DFT results

HSE gives calcium-doped wurtzite ZnS (25% of cation sites) (stress-free, one quasi-random Zn36Ca12S48 cell) (remark: not checked against measurements) an ε⊥(0) relative to c at fixed strain of 8.33, a static dielectric constant along c at fixed strain of 9.60, an electronic dielectric constant in the basal plane of 4.67 and an ion-clamped dielectric constant parallel to c of 4.75.
r²SCAN gives w-Zn₀.₆₇Mg₀.₃₃O with 8.33% Sc and 4.17% compensating vacancies on the cation sublattice (stress-free, one quasi-random Zn26Mg16Sc4O48 cell) (remark: not checked against measurements) an ε⊥(0) relative to c at fixed strain of 7.44 and a static dielectric constant along c at fixed strain of 11.40.
r2SCAN+rVV10 gives wurtzite-structure GaN containing 8.33 at.% calcium and 4.17 at.% niobium relative to total cations (stress-free, one quasi-random Ga42Ca4Nb2N48 cell) (remark: not checked against measurements) an ε⊥(0) relative to c at fixed strain of 10.38 and a static dielectric constant along c at fixed strain of 11.61.
HSE predicts that wurtzite AlN co-doped with 25% Mg and 25% Zr on the cation sublattice, with the dopants restricted to every other basal plane (stress-free, Al24Mg12Zr12N48 cell) has an ε⊥(0) relative to c at fixed strain of 10.31 and a static dielectric constant along c at fixed strain of 12.61.
GGA-PBEsol predicts that wurtzite ZnO with Cd on 8.33% of the cation sites ((0001) film at +3% biaxial strain, one quasi-random Zn44Cd4O48 cell) (remark: not checked against measurements; the gap is narrow, which makes responses unsure) has an ε⊥(0) relative to c at fixed strain of 11.28 and a static dielectric constant along c at fixed strain of 12.22.